compound  space group  theory  result
cesium copper tin fluoride (Cs2Cu3SnF12)  P21/c  r2SCAN+U  mean Bader basin volume (Cs) 37.5 Å³; mean Bader basin volume (Cu) 9.2 Å³; mean Bader basin volume (Sn) 9.3 Å³; mean Bader basin volume (F) 15.0 Å³
calcium cerium uranium nitride (Ca3Ce2UN6)  C2/m  DFT (r2SCAN)  mean Bader basin volume (Ca) 12.7 Å³; mean Bader basin volume (Ce) 17.4 Å³; mean Bader basin volume (U) 16.3 Å³; mean Bader basin volume (N) 16.4 Å³
Ba3Sr4(BO3)3F5  P63mc  DFT (r2SCAN)  mean Bader basin volume (Ba) 24.5 Å³; mean Bader basin volume (Sr) 15.5 Å³; mean Bader basin volume (B) 1.6 Å³; mean Bader basin volume (O) 15.1 Å³; mean Bader basin volume (F) 15.1 Å³
Ba-Ir-Au compound Ba3IrAu  P21/m  DFT (r2SCAN)  mean Bader basin volume (Ba) 34.4 Å³; mean Bader basin volume (Ir) 33.0 Å³; mean Bader basin volume (Au) 48.3 Å³
scandium indium fluoride (ScInF4)  C2/c  DFT (r2SCAN)  mean Bader basin volume (Sc) 8.2 Å³; mean Bader basin volume (In) 27.9 Å³; mean Bader basin volume (F) 15.2 Å³
lithium neodymium silicide (Li2Nd2Si3)  Cmcm  DFT (r2SCAN)  mean Bader basin volume (Li) 3.5 Å³; mean Bader basin volume (Nd) 21.6 Å³; mean Bader basin volume (Si) 29.8 Å³
C20H40CoN4O12  P-1  r2SCAN+rVV10  mean Bader basin volume (N) 11.6 Å³; mean Bader basin volume (H) 5.4 Å³; mean Bader basin volume (Co) 9.1 Å³; mean Bader basin volume (C) 8.8 Å³; mean Bader basin volume (O) 17.1 Å³
Rb2CoPd2S4  Fmmm  r2SCAN+rVV10  mean Bader basin volume (Rb) 27.1 Å³; mean Bader basin volume (Co) 13.2 Å³; mean Bader basin volume (Pd) 19.3 Å³; mean Bader basin volume (S) 26.4 Å³
Y6SiS4  Cmcm  DFT (r2SCAN)  mean Bader basin volume (Y) 17.4 Å³; mean Bader basin volume (Si) 37.4 Å³; mean Bader basin volume (S) 26.9 Å³
potassium rhodium plutonium oxide (K2RhPu3O12)  P1  r2SCAN+U  mean Bader basin volume (K) 21.8 Å³; mean Bader basin volume (Rh) 11.3 Å³; mean Bader basin volume (Pu) 14.1 Å³; mean Bader basin volume (O) 15.6 Å³
Pd4PtBi2  C2/m  DFT (r2SCAN)  mean Bader basin volume (Pd) 17.1 Å³; mean Bader basin volume (Pt) 18.5 Å³; mean Bader basin volume (Bi) 20.2 Å³
Cs3MgF5  I4/mcm  DFT (r2SCAN)  mean Bader basin volume (Cs) 34.5 Å³; mean Bader basin volume (Mg) 5.0 Å³; mean Bader basin volume (F) 18.3 Å³
Th-Ga compound ThGa  Pnma  DFT (r2SCAN)  mean Bader basin volume (Th) 27.7 Å³; mean Bader basin volume (Ga) 24.0 Å³
Gd-Pa-Ru compound GdPaRu2  P4/mmm  DFT (r2SCAN)  mean Bader basin volume (Gd) 18.0 Å³; mean Bader basin volume (Pa) 18.9 Å³; mean Bader basin volume (Ru) 22.3 Å³
strontium palladium phosphide (SrPd4P2)  Cmmm  DFT (r2SCAN)  mean Bader basin volume (Sr) 16.2 Å³; mean Bader basin volume (Pd) 17.2 Å³; mean Bader basin volume (P) 16.4 Å³
SrFe2IrO6(O2)  P-1  r2SCAN+U  mean Bader basin volume (Sr) 17.2 Å³; mean Bader basin volume (Fe) 8.5 Å³; mean Bader basin volume (Ir) 10.5 Å³; mean Bader basin volume (O) 12.9 Å³